First-principles data

compound & system & method & remark & result \\
\hline
CHCC(a) → CHC(a) + C(a) on the ruthenium (10-11) surface & - & RPBE//rev-vdW-DF2 & not checked against measurements & reaction energy with each species adsorbed separately -0.79 eV \\
bare Mo(110) & reaction C2F3O* → CF3* + CO* at a full inhibitor layer of CF3COOH (bound by CF3COOH → C2OF3* + O* + ½ H2; 3.9 per nm²), 1.54 nm² cell & optB88-vdW//r2SCAN+rVV10 & r2SCAN+rVV10 missed its lab check on layers' densities and losses; the products may lie far above their lowest places & reaction energy to the adsorbed products 1.33 eV \\